DFT (r2SCAN) predicts that GaTlF6 (R-3) has a static permittivity of 7.5.
optB88-vdW predicts that Ca₄H₆BrCl (C2/m, #12) has a hole mass (harmonic mean over directions) of 0.263 m_e.
DFT (r2SCAN) predicts that CaLu₂SnO₆ (R3, #146) has a mean electron mass of 0.43 electron masses.
PBEsol+DMFT gives CrRh4 (I4/m) (+0.5% uniaxial strain along [100]) a calculated band gap of 0.00 eV.